Computed values

Formula	Case	Theory	Remark	Standard deviation over samples of the lowest formation energy plus long-range migration barrier (charge +1) [eV]
H_i in low-density a-InGaZnO4 (ρ = 4.75 g/cm³)	Fermi level at the conduction band edge, relative to ½H2	HSE06	a learned potential made the glass; the activation energy is too high, to judge by measurements	0.16